## C4H10NO5Re [Pca21], at 2 gigapascals
rVV10 results
calculated minimum direct energy gap: 3.577 eV